First-principles data

Task: estimate the LAK on r2SCAN geometries result for an O atom (bonded to 1 In and 2 Ga at 1.83 to 2.24 Å) in InGaZnO$_4$ in the amorphous state (defect-free, quenched sample 1) (remark: such values missed their lab check; a learned potential made the glass).
Answer: C_Q (e²qQ/h) of ¹⁷O 5.16 MHz

Task: estimate the r2SCAN with semicore states result for an O atom (bonded to 3 Ga at 1.85 to 2.06 Å) in Ga$_2$O$_3$ in the amorphous state (defect-free, quenched sample 1) (remark: such values missed their lab check; a learned potential made the glass).
Answer: C_Q (e²qQ/h) of ¹⁷O 5.23 MHz

Task: estimate the DFT (r2SCAN) result for an O atom (bonded to 2 In and 2 Zn at 1.96 to 2.26 Å) in non-crystalline In-Zn oxide of metal composition In:Zn = 1:1 (defect-free, quenched sample 1) (remark: such values missed their lab check; a learned potential made the glass; the sign means little, as η is near 1).
Answer: C_Q (e²qQ/h) of ¹⁷O -0.95 MHz and quadrupolar asymmetry parameter η$_Q$ 0.91

Task: estimate the HSE06 on r2SCAN geometries result for an O atom (bonded to 2 In, 1 Ga and 1 Zn; 2.66 Å from the defect) at an O vacancy (charge 0; the missing O was bonded to 1 In and 2 Ga; nearest metals Ga at 1.6 Å, Ga at 1.6 Å, In at 2.1 Å, Zn at 3.2 Å and In at 3.2 Å) in amorphous In-Ga-Zn-O (In:Ga:Zn = 2:1:1) (remark: such values missed their lab check; a learned potential made the glass).
Answer: C_Q (e²qQ/h) of ¹⁷O -2.08 MHz

Task: estimate the DFT (r2SCAN) result for an O atom (bonded to 2 Ga and 1 Zn; 2.95 Å from the defect) at an O vacancy holding two H (charge 0; as two H on metals; the missing O was bonded to 2 Ga and 1 Zn; nearest metals Ga at 1.9 Å, Ga at 2.0 Å, Zn at 2.2 Å, Ga at 3.1 Å and Ga at 3.2 Å) in amorphous In-Ga-Zn-O (In:Ga:Zn = 1:3:2) (remark: such values missed their lab check; a learned potential made the glass).
Answer: C_Q (e²qQ/h) of ¹⁷O 4.87 MHz and quadrupolar asymmetry parameter η$_Q$ 0.84

Q: What does DFT (r2SCAN) give for an O atom (bonded to 1 In and 3 Zn; 3.04 Å from the defect) at an O vacancy holding one H (charge -1; as H on metal; the missing O was bonded to 1 In, 2 Ga and 1 Zn; nearest metals Ga at 1.6 Å, In at 1.8 Å, Ga at 2.1 Å, Zn at 2.6 Å and Zn at 3.6 Å) in amorphous In-Ga-Zn-O (In:Ga:Zn = 1:2:1) (remark: such values missed their lab check; a learned potential made the glass; metals trap two of the electrons, and in HSE06 such forms are almost never as stable as charge +1; the sign means little, as η is near 1)?
A: The C_Q (e²qQ/h) of ¹⁷O is 1.86 MHz and the quadrupolar asymmetry parameter η$_Q$ is 0.97.

Task: estimate the HSE06 on r2SCAN geometries result for an O atom (bonded to 1 In and 2 Zn; 1.51 Å from the defect) at interstitial H (charge +1; as a hydroxyl; nearest metals Zn at 2.3 Å, Zn at 2.3 Å, Zn at 2.5 Å, Zn at 2.5 Å and In at 2.6 Å) in non-crystalline In-Zn oxide of metal composition In:Zn = 1:3 (remark: such values missed their lab check; a learned potential made the glass).
Answer: C_Q (e²qQ/h) of ¹⁷O 3.66 MHz

Task: estimate the r2SCAN with semicore states result for an O atom (bonded to 3 In at 2.08 to 2.12 Å) in In$_2$O$_3$ in the amorphous state (defect-free, quenched sample 3) (remark: such values missed their lab check; a learned potential made the glass).
Answer: C_Q (e²qQ/h) of ¹⁷O 4.85 MHz

Q: What does r2SCAN with semicore states give for an O atom (bonded to 1 In, 1 Ga and 2 Zn at 1.95 to 2.18 Å) in amorphous In-Ga-Zn oxide (In:Ga:Zn = 3:1:2) (defect-free, quenched sample 6) (remark: such values missed their lab check; a learned potential made the glass)?
A: The C_Q (e²qQ/h) of ¹⁷O is 0.76 MHz.

Q: What does r2SCAN with semicore states give for an O atom (bonded to 2 Ga and 1 Zn at 1.86 to 2.04 Å) in non-crystalline Ga-Zn oxide of metal composition Ga:Zn = 2:1 (defect-free, quenched sample 1) (remark: such values missed their lab check; a learned potential made the glass)?
A: The C_Q (e²qQ/h) of ¹⁷O is 4.11 MHz.

Q: What does LAK on r2SCAN geometries give for an O atom (bonded to 3 Ga and 1 Zn; 3.55 Å from the defect) at interstitial H (charge +1; as a hydroxyl; nearest metals Ga at 2.3 Å, Zn at 2.4 Å, Ga at 2.8 Å, In at 3.1 Å and Zn at 3.2 Å) in amorphous In-Ga-Zn-O (In:Ga:Zn = 4:2:3) (remark: such values missed their lab check; a learned potential made the glass)?
A: The C_Q (e²qQ/h) of ¹⁷O is -2.07 MHz.

Task: estimate the HSE06 on r2SCAN geometries result for an O atom (bonded to 1 In, 1 Ga and 1 Zn; 3.32 Å from the defect) at interstitial H (charge +1; as a hydroxyl; nearest metals Zn at 2.5 Å, Zn at 2.6 Å, In at 2.8 Å, Zn at 2.8 Å and Zn at 2.9 Å) in amorphous In-Ga-Zn-O (In:Ga:Zn = 1:1:2) (remark: such values missed their lab check; a learned potential made the glass).
Answer: C_Q (e²qQ/h) of ¹⁷O 4.58 MHz